Simulation summary

At the DD-r2SCAN level, Be on the C site in 4H-silicon carbide (at a cubic (k) C lattice site, total spin moment 1 μB in the -1 charge state and 0 μB in the -2 charge state) (remark: the same atoms are lower as another defect; such barriers missed their lab check, and real ones can be far lower) shows a classical barrier to electron trapping by the defect in charge state -1, from configuration-coordinate curves of 0.32 eV, a Marcus barrier for electron capture in charge state -1 of 0.26 eV and a Marcus activation energy for hole capture by the defect in charge state -2 of 2.35 eV.
At the r2SCAN level, As on O's site in β-Ga2O3 (C2/m) (on the O site with 4 Ga neighbours at a mean 2.01 Å, net spin 1 μB at charge +4 and 0 μB at charge +3) (remark: it has rearranged away from the named sites; one charge is never the lowest (negative U); an unsure charge correction; one vibration describes it poorly; such barriers missed their lab check, and real ones can be far lower) shows a classical barrier to electron trapping by the defect in charge state +4, from configuration-coordinate curves of 0.22 eV and a Marcus barrier for electron capture in charge state +4 of 0.06 eV.
According to r2SCAN, a N interstitial defect in IGZO (P2/m) (cation-ordered cell, M = 0 μB at charge +3, M = 1 μB at charge +2) (remark: a lower electronic state was found; an unsure charge correction; from an extrapolated curve; such barriers missed their lab check, and real ones can be far lower) has a classical barrier to electron trapping by the defect in charge state +3, from configuration-coordinate curves of 0.05 eV.
According to r2SCAN, Sb on Si's site next to interstitial H in zinc-blende SiGe (F-43m) (an ordered alloy, net spin 0 μB at charge +2 and 1 μB at charge +1, in a metastable form at charge +1) (remark: one charge is never the lowest (negative U); the pair isn't bound at some charges; from an extrapolated curve; such barriers missed their lab check, and real ones can be far lower) has a classical barrier to electron trapping by the defect in charge state +2, from configuration-coordinate curves of 0.80 eV.
At the HISS level, a Pt interstitial defect in wurtzite gallium(III) nitride (total spin moment of 0 μB in the +4 charge state and 1 μB in the +3 charge state) (remark: one charge is never the lowest (negative U); the carrier changes its orbital on the way; from an extrapolated curve; such barriers missed their lab check, and real ones can be far lower) shows a classical barrier to electron trapping by the defect in charge state +4, from configuration-coordinate curves of 1.78 eV.
According to r2SCAN, a H interstitial defect complexed with Zr on the Hf site in monoclinic hafnium dioxide (total magnetic moment 1 μB for q = 0 and 0 μB for q = -1, metastable configuration at q = 0) (remark: one charge is never the lowest (negative U); the host also self-traps holes; from an extrapolated curve; such barriers missed their lab check, and real ones can be far lower) has a classical barrier for hole capture at charge state -1 (configuration-coordinate diagram) of 0.06 eV.
At the DD-r2SCAN level, Au on the Si site in quartz (silicon dioxide) (P3221) (total spin moment of 2 μB in the +1 charge state and 1 μB in the 0 charge state) (remark: from an extrapolated curve; such barriers missed their lab check, and real ones can be far lower) shows a classical barrier for hole capture at charge state 0 (configuration-coordinate diagram) of 0.37 eV.
According to DD-r2SCAN, Te on the O site in monoclinic zirconium oxide (P21/c) (4-fold Zr-coordinated O site, mean distance 2.21 Å, total magnetic moment 0 μB for q = +4 and 1 μB for q = +3) (remark: it has rearranged away from the named sites; one charge is never the lowest (negative U); an unsure charge correction; from an extrapolated curve; such barriers missed their lab check, and real ones can be far lower) has a classical barrier to electron trapping by the defect in charge state +4, from configuration-coordinate curves of 0.61 eV.
According to r2SCAN, Mg on Hf's site in HfZrO4 (Pc) (net spin 1 μB at charge -1 and 0 μB at charge -2) (remark: one charge is never the lowest (negative U); such barriers missed their lab check, and real ones can be far lower) has a classical barrier to electron trapping by the defect in charge state -1, from configuration-coordinate curves of 1.64 eV.
According to r2SCAN, a vacancy on the In sublattice in bixbyite indium sesquioxide (Ia-3) (6-fold O-coordinated In site, mean distance 2.19 Å, total magnetic moment 2 μB for q = +1 and 1 μB for q = 0) (remark: the same atoms are lower as another defect; the host also self-traps holes; such barriers missed their lab check, and real ones can be far lower) has a classical barrier for hole capture at charge state 0 (configuration-coordinate diagram) of 0.01 eV and a Marcus activation energy for hole capture by the defect in charge state 0 of 0.01 eV.
At the HISS level, Os on the Al site in α-aluminium oxide (total spin moment of 2 μB in the +3 charge state and 3 μB in the +2 charge state) (remark: such barriers missed their lab check, and real ones can be far lower) shows a classical barrier for hole capture at charge state +2 (configuration-coordinate diagram) of 0.14 eV and a Marcus activation energy for hole capture by the defect in charge state +2 of 0.14 eV.
At the r2SCAN level, Ir on the Si site in β-silicon nitride (P63/m) (total spin moment of 1 μB in the -4 charge state and 0 μB in the -5 charge state) (remark: an unsure charge correction; such barriers missed their lab check, and real ones can be far lower) shows a classical barrier to electron trapping by the defect in charge state -4, from configuration-coordinate curves of 0.11 eV and a Marcus barrier for electron capture in charge state -4 of 0.10 eV.